| Crystal | Symmetry | System | Method | Remark | Result |
|---|---|---|---|---|---|
| YAG (Y3Al5O12) | Ia-3d | Cu on Y's site | r2SCAN with HSE06 band edges | - | no. of unpaired e⁻ (charge -1) 1; no. of unpaired e⁻ (charge -2) 0.00 |
| wurtzite AlN | P63mc | Y on Al's site next to a vacancy of Al | r2SCAN | Y_Al–v_Al can rearrange into a lower defect | acceptor level (0/-) above E$_v$ 1.17 eV; double acceptor level (-/2-) above E$_v$ 1.79 eV; triple acceptor level (2-/3-) above E$_v$ 2.40 eV |
| AgGaS1.25Se0.75 | I-42d | random alloy | r2SCAN | - | E$_{form}$ -0.59 eV per atom |
| SrCa$_2$Te$_3$ | Immm, no. 71 | Te vacancy defect (VTe), 4j site at (0.5, 0, 0.17) | r2SCAN+rVV10 with HSE06 band edges | further charges may be stable | zero-phonon energy for electron capture at a centre of charge +2 1.24 eV; reorganization energy for electron capture by the q = +2 defect 0.43 eV; mean phonon energy of the q → q − 1 electron-capture transition with q = +2 17 meV; lower-bound Huang-Rhys factor for capture of an electron by the defect with charge +2 24.8; classical barrier height E$_b$ for radiationless electron capture at defect charge +2 0.38 eV; emission peak energy for radiative electron capture in charge state +2 0.81 eV |
| Pb$_2$(BO$_3$)Br | P321, no. 150 | Br interstitial (Br$_{i}$), defect formation energy minimized over growth conditions | r2SCAN with HSE06 band edges | - | E$_{form}$ (E$_F$ at midgap) 0.82 eV |
| Y$_6$WO$_{12}$ | R-3, no. 148 | H interstitial defect (H$_{i}$), defect formation energy minimized over growth conditions | r2SCAN with HSE06 band edges | - | E$_{form}$ (E$_F$ at midgap) 0.43 eV |
| scheelite LuNbO$_4$ | - | Lu interstitial (Lu$_{i}$) | r2SCAN with HSE06 band edges | - | ZPL position for hole capture by a center of charge +2 3.45 eV; lattice relaxation energy for hole capture by the +2 charge state 0.97 eV; average phonon energy for hole capture in charge state +2 65 meV; Huang–Rhys factor (lower bound) for hole capture in the +2 charge state 14.8; classical hole capture barrier (q = +2) 1.59 eV; emission peak energy for radiative hole capture in charge state +2 2.48 eV |
| Ba2Sc2(B2O5)(BO3)2 | C2/c | La on Ba's site | r2SCAN with HSE06 band edges | further charges may be stable | no. of unpaired e⁻ (charge +1) 0.00; no. of unpaired e⁻ (charge 0) 1 |
| Zn$_{0.743}$Cd$_{0.257}$Te | F-43m, no. 216 | chemically disordered alloy | r2SCAN+rVV10 | - | cell volume per atom 29.7 Å^3/atom |
| MgCd3Te4 | P-43m | interstitial Te | r2SCAN+rVV10 with HSE06 band edges | - | zero-phonon energy for electron capture at a centre of charge +1 1.67 eV; reorganization energy for electron capture by the q = +1 defect 0.21 eV; mean phonon energy of the q → q − 1 electron-capture transition with q = +1 18 meV; lower-bound Huang-Rhys factor for capture of an electron by the defect with charge +1 11.4; classical barrier height E$_b$ for radiationless electron capture at defect charge +1 2.53 eV; emission peak energy for radiative electron capture in charge state +1 1.46 eV |
| RbHfF$_5$ | Cmce, no. 64 | F vacancy defect (VF), at (x, y, z) = (0.14, 0.21, 0.29), Wyckoff 16g | r2SCAN with HSE06 band edges | - | PL band width W(300 K) for hole capture by the 0 state 0.87 eV |
| orthorhombic Sr$_2$Si | - | C substitutional on Si (CSi) | r2SCAN with HSE06 band edges | - | no. of unpaired e⁻ (charge +2) 2; no. of unpaired e⁻ (charge +1) 1; no. of unpaired e⁻ (charge 0) 0.00 |